DFT results

Calculations on the gas-phase reaction [LiCl]2 → 2 LiCl with a collision-limit estimate on ωB97M-V//PBE0-D3(BJ) (remark: not checked against measurements) yield a common logarithm of an upper bound on the high-pressure-limit rate constant in s⁻¹ at 200 °C of -6.4, a common logarithm of an upper bound on the high-pressure-limit rate constant in s⁻¹ at 300 °C of -2.5 and a common logarithm of an upper bound on the high-pressure-limit rate constant in s⁻¹ at 400 °C of 0.3. With LAK on r²SCAN geometries, we obtain for an O atom (bonded to 1 In, 1 Ga and 1 Zn at 1.86 to 2.20 Å) in non-crystalline In–Ga–Zn oxide with [In]:[Ga]:[Zn] = 3:1:2 (pristine structure from quench run 4) (remark: such values missed their lab check; a learned potential made the glass) a ¹⁷O C_Q of 5.01 MHz.